compound  symmetry  case  functional  remark  result
bare Ir(111)  -  Si atom (in C4H10NSi; bonded to N, and to 3 Ir of the surface) of reacted SiH3(NEt2) (split into C4H10NSi (on Ir) and 3 × H (on Ir)), coverage 0.98 per nm²  r2SCAN on r2SCAN+rVV10 geometries  other products may be lower  Bader charge of Si (ground state) 2.12 e; Bader charge of Si (with the core hole, counting its charge) 1.01 e; adsorbate's gain of Bader electrons with the core hole (which overstates the charge transfer) 1.92
bare molybdenum(110)  -  reaction C5H7O2* + H2 → Hacac + H* at a full inhibitor layer of acetylacetone (enol) (bound by Hacac → C5H7O2* + ½ H2; 3.3 per nm²), A = 1.54 nm² per cell  optB88-vdW//r2SCAN+rVV10  r2SCAN+rVV10 missed its lab check on layers' densities and losses  activation barrier (from the adsorbed state) 0.86 eV; transition-state energy (relative to the separated reactants) 0.78 eV; reaction energy (from the separated reactants to the adsorbed products) 0.49 eV; reaction energy (from the separated reactants to the separated products) 1.21 eV; desorption energy of the gaseous product 0.72 eV
CCHCCHCH(C)O* + O* → CCHCCCH(C)O* + OH* on Ru(10-15)  -  -  harmonic transition-state theory on rev-vdW-DF2  this method missed its lab check on barriers  log10 of the forward rate constant in s⁻¹ (200 °C, per site at unit coverages) -4.0; log10 of the forward rate constant in s⁻¹ (300 °C, per site at unit coverages) -0.8; log10 of the forward rate constant in s⁻¹ (400 °C, per site at unit coverages) 1.4; log10 of the backward rate constant in s⁻¹ (300 °C, per site at unit coverages) 1.9
unimolecular decomposition of CHF2CF2(g) to C2HF3(g) and F(g)  -  parent molecule: 1,1,2,2-tetrafluoroethyl radical  B2GP-PLYP-D3(BJ)//ωB97X-D3(BJ)  not checked against measurements  bond dissociation energy at 0 K 2.53 eV
Σ51 (551)[1-10] symmetric tilt grain boundary in CsCl-type IrAl  -  -  RPBE  not checked against measurements  grain boundary energy 1.126 J/m²
free-standing monolayer InSe  -  -  r2SCAN+rVV10 + SOC  such values missed their lab check  valence band maximum relative to the vacuum level -6.24 eV
bare wz-ZnO(10-10)  -  reaction ZnCl2* + PMe3(g) → ZnCl2(PMe3)* at a top Zn atom (originally bonded to 3 O), surface area of 1.34 nm² per cell  ωB97M-V//r2SCAN+rVV10  not checked against measurements; a state may be metastable  reaction energy of the ligand's uptake -1.34 eV
vanadium–germanium neutral-atom pair in isolation  -  lowest-lying state found, central collision (b = 0), energy in the centre-of-mass frame  scalar-relativistic MP2  not checked against measurements  distance of closest approach (at 1 eV) 1.796 Å; distance of closest approach (at 3 eV) 1.688 Å; distance of closest approach (at 10 eV) 1.485 Å; distance of closest approach (at 100 eV) 1.002 Å; distance of closest approach (at 300 eV) 0.759 Å; distance of closest approach (at 1000 eV) 0.532 Å
gaseous SnF2(NH2)2  -  name: diamidodifluorotin  ωB97M-V//ωB97X-D3(BJ)  -  change in the cation's energy on relaxing from the neutral's geometry -1.08 eV; change in the anion's energy on relaxing from the neutral's geometry -1.12 eV
Q³ α-cristobalite SiO2(101) surface (4.9 SiOH nm⁻²)  -  band of the bend of OH bonded to Si (mixed with the Si-O stretch of OH bonded to Si; motion of the slab's own bonds; 4 modes per cell) at the reacting site before the step O-H* + SiMe2(NMe2)2 → O-SiMe(NMe2)2* + CH4, in-plane cell area of 1.6 nm²  DFT (PBEsol)  such values missed their lab check in r2SCAN+rVV10  harmonic wavenumber (intensity-weighted mean) 969 cm-1
antipolar o-Hf0.5Zr0.5O2 (Pbca) with Sn substituted at 18.8% of the cation sites  -  zero external stress, random alloy modelled by one Hf13Zr13Sn6O64 SQS  r2SCAN+rVV10  -  volume per cation site 33.14 Å³
hydroxylated (-111) surface of monoclinic HfO2 with 2.3 terminal and 2.3 bridging OH groups per nm²  -  Cl atom (bonded to Hf of the surface; accepting an H bond from O) of reacted Si2Cl6 (split into Cl5Si2 (on Hf and O) and Cl (on Hf)), 0.76 nm⁻² coverage  r2SCAN ΔSCF on r2SCAN+rVV10 geometries  its lab check passed, but had no case like this; other products may be lower  core-level Cl 2p3/2 binding energy (from the vacuum level of the adsorbate-free surface, calibrated to one measured line) 202.72 eV
the gas-phase ligand exchange Cu(Me-amd) + SiH3N(CH3)2 → Cu(N(CH3)2) + SiH3N(C(CH3)(NCH3))(CH3)  -  Me-amd: N,N'-dimethylacetamidinate  CCSD(T)//ωB97X-D3(BJ)  not checked against measurements  reaction enthalpy at 298 K 76.8 kJ/mol
intermediate in the aqueous cleavage of the Si-Si bond of Si(OH)3-SiH3 (a cluster model of silicon) by HF2⁻  -  2 further explicit waters, etchant at 1 mol/L, associative path; at this point: adduct  B3LYP-D4/C-PCM  -  Si-Si distance (bond to the leaving group) 2.355 Å; Si-F distance (new bond) 1.785 Å; angle between the new bond and the bond to the leaving group 86 degrees
(110) face of bare tungsten  -  ordered monolayer of the alcohol C4H10O (R-OH → RO* + ½ H2, R = butyl)  rev-vdW-DF2  this kind of calculation missed its lab check  packing density with the lowest energy per molecule (out of 3.54, 4.04 and 4.72) 3.54 molecules/nm²
corundum (Al2O3)  -  Au interstitial defect (Au_i), overall spin moment 0 μB when the defect charge is +1, 1 μB when it is 0, metastable arrangement when it is +1  HISS  one charge is never the lowest (negative U); from an extrapolated curve; such barriers missed their lab check, and real ones can be far lower  classical capture barrier from the configuration-coordinate curves (electron capture at charge +1) 0.34 eV
diamond cubic Si  -  substitutional N (NSi), [defect] = 1×10²⁰ cm⁻³, q = +1, ignoring scattering from mobile carriers  HSE06 (partly with r2SCAN force constants) + T-matrix and Boltzmann transport  the same calculation in r2SCAN missed its lab check on dopants that give free carriers  mean phonon-defect scattering rate from the mass change alone (1 THz) 0.0064 ns⁻¹; mean phonon-defect scattering rate from the mass change alone (1.5 THz) 0.033 ns⁻¹; mean phonon-defect scattering rate from the mass change alone (2 THz) 0.11 ns⁻¹; mean phonon-defect scattering rate from the mass change alone (3 THz) 0.75 ns⁻¹; mean phonon-defect scattering rate from the mass change alone (4 THz) 4.6 ns⁻¹; mean phonon-defect scattering rate from the mass change alone (6 THz) 17 ns⁻¹
short-circuited MoN(0001)/Hf0.5Zr0.5O2(001)/MoN(0001) capacitor with a polar Pca2_1 film and N-terminated electrodes  -  8 cation planes thick, ordered alloy, NiAs-type MoN strained to fit the film, abrupt single-domain model, polarization counted from cubic fluorite, at the interface that the polarization points toward  r2SCAN+rVV10  not checked against measurements; the electrode is strained by up to 8.1%; an electrode reconstructed  areal density of contacts from the film's O to the electrode's N 3.8 per nm²; shortest length of contacts from the film's O to the electrode's N 1.40 Å; mean length of contacts from the film's O to the electrode's N 1.40 Å; areal density of contacts from the film's Zr to the electrode's N 7.6 per nm²; shortest length of contacts from the film's Zr to the electrode's N 2.16 Å; mean length of contacts from the film's Zr to the electrode's N 2.48 Å
gaseous WCpH2⁻  -  anion of: (cyclopentadienyl)dihydridotungsten  ωB97M-V//ωB97X-D3(BJ)  -  ground-state spin multiplicity 3
[Ga(HP2O7)(OH)(H2O)3]- in aqueous media  -  octahedral, singlet, ligand bound by 2 phosphoryl O, protonated at phosphoryl O; ligand, in any protonation state: pyrophosphate  ωB97M-V/SMD//B3LYP-D4 with no outer waters  -  HOMO energy -10.064 eV; LUMO energy (may be a diffuse state) 0.481 eV; continuum solvation energy -541.1 kJ/mol; dipole moment (about the center of mass) 31.61 D
gaseous AlCl(NMe2)  -  name: chloro(dimethylamido)aluminium  ωB97X-D3(BJ)  -  Al-Cl distance 2.118 Å; Al-N distance 1.774 Å; Cl-Al-N angle 117 degrees
Zn and W co-doped wurtzite AlN (6.25% and 2.08% of cation sites, respectively)  -  stress-free, single Al44Zn3WN48 special quasirandom structure, lowest-barrier path found without constraints for polarization reversal in 48 formula units  HSE06 on r2SCAN+rVV10 geometries  -  theoretical band gap (at the transition state) 2.89 eV
amorphous In-Ga-Zn oxide (In:Ga:Zn = 2:1:2)  -  O atom (bonded to 3 In and 1 Ga; 3.77 Å from the defect) at an O vacancy holding two H (charge +2; as one H on metal and a hydroxyl; the missing O was bonded to 3 In and 1 Ga; nearest metals Ga at 1.8 Å, In at 2.3 Å, In at 2.5 Å, In at 2.5 Å and Ga at 3.6 Å)  DFT (r2SCAN)  not checked against measurements; a learned potential made the glass; without the cell's charged background, about 0.2 eV higher per unit of positive charge; with the core hole its sign may differ  initial-state O 1s binding-energy shift (relative to its element's mean in the defect-free film) 0.09 eV; initial-state O 1s binding-energy shift (relative to the same atom without the defect) 0.10 eV
GeAsSe  Pnna  N on the Se site (NSe), Δμ_i = 0 for all elements, relative to the elemental phases  rev-vdW-DF2 with HSE06 band edges  not checked against measurements  formation energy with Fermi level in mid gap 2.06 eV; most stable charge with Fermi level in mid gap -1 e
AlN(0001), with NH2 on three in four of the top Al atoms and NH3 on the rest, carrying the product of N-H* + MoF6 → N-MoF5* + HF  -  reaction MoF5* + H2 → MoHF4* + HF, 1.00 nm² cell, gas at 10 Pa  transition-state theory on HSE06-D3(BJ)//r2SCAN+rVV10  not checked against measurements; a lower path may exist; the adsorbed by-product has given its proton to another atom; the polar slab has an unscreened field; the precursor's own reaction is doubtful; the reference surface relaxed to a lower form  log10 of the reverse rate constant in s⁻¹ (250 °C) 6.2
flake-C13 adsorbed on Rh(211)  -  flake-C13: three fused rings of six bare carbon atoms, around one that they share  RPBE//rev-vdW-DF2  the same calculation in rev-vdW-DF2 missed its lab check  formation energy (against CH4(g) and H2(g)) 24.54 eV
hydrolytic cleavage of the silicon–oxygen bond of the SiO2 model compound SiF3-OSiH3 by H2O in an aqueous medium  -  model with 3 extra explicit waters, reacting associatively in pure water  ωB97M-V/SMD//B3LYP-D4  this method missed its lab check; in ωB97M-V/SMD it lies below a neighboring minimum, so is no barrier from that side  Gibbs energy of the second transition state relative to the separated reactants (H transfer, 25 °C) 8.8 kJ/mol
gaseous AlEt  -  name: ethylaluminium  ωB97X-D3(BJ)  -  Hirshfeld charge on the Al atom 0.24 e; Hirshfeld charge on the ethyl ligand -0.24 e
regular O atom (as a self-trapping site) near the interface of amorphous HfO2 on amorphous In3GaZn2O8  -  d = 6.2 Å from interface 2 into a-HfO2, local coordination 2 × Hf  HISS  one site in one model; shallow levels aren't counted  stable charge with the Fermi level at the VBM of amorphous In3GaZn2O8 2 e; stable charge with the Fermi level at the CBM of amorphous In3GaZn2O8 0.00 e
the gas-phase dissociative ionization e⁻ + MoF2(NH2) → MoF(NH2)⁺ + F + 2 e⁻  -  -  B2GP-PLYP-D3(BJ)//ωB97X-D3(BJ)  not checked against measurements  thermochemical threshold energy at 0 K 13.20 eV
one tantalum atom incorporated on the silicon sublattice in the outermost plane of the silicon-terminated (011) face of PtSi  -  Ta relaxes to an off-site position, axes chosen so that b < a < c  BEEF-vdW on rescaled rev-vdW-DF2 geometries  the same calculation in rev-vdW-DF2 missed its lab check on pure metals; a host atom moved far off its site  substitution energy (Ta taken from solid Ta, Si returned to solid Si) 2.29 eV; segregation energy (from the like site 5.1 Å deep, negative if this site is favored) 0.41 eV
aqueous conversion of [Co(CH2N5)(OH)(H2O)3] (trigonal bipyramidal, quartet, ligand bound by 1 ring N) to [Co(CH2N5)(OH)(H2O)2] (tetrahedral, quartet, ligand bound by 1 ring N)  -  balanced by liquid water; ligand, in any protonation state: 5-aminotetrazolate  LC-ωPBE-D3(BJ)/SMD//B3LYP-D4 with no outer waters  not checked against measurements  standard Gibbs energy change at 25 °C -4.1 kJ/mol